We ran DFT (r2SCAN) on the (101) surface of Sr2CrWO6 [I4/m] and found that its surface energy is 1.31 J/m².

We ran DFT (r2SCAN) on a (211)-oriented surface of La2ScGaO6 [P21/c] and found that its surface energy is 1.18 J/m².

We ran DFT (r2SCAN) on a (201)-oriented surface of Sc2GaSi2 [P4/mbm] and found that its surface energy is 1.16 J/m².

We ran DFT (r2SCAN) on a (0001)-oriented surface of Ru3B2 [P63/mmc] and found that its surface energy is 2.58 J/m².

We ran DFT (r2SCAN) on the (001) surface of Cu3POSe3 [Cm] (remark: may be polar) and found that its surface energy is 0.58 J/m².

We ran r²SCAN+D4 on a (201)-oriented surface of BiGeSe2I [C2/m] and found that its surface energy is 0.23 J/m².

When a (102)-oriented surface of BaCaPd4Si4 [P4/mmm] is calculated with DFT (r2SCAN), the surface energy is 0.93 J/m².

When a (112)-oriented surface of Ca2MgMoO6 [P21/c] is calculated with DFT (PBEsol), the surface energy is 1.09 J/m².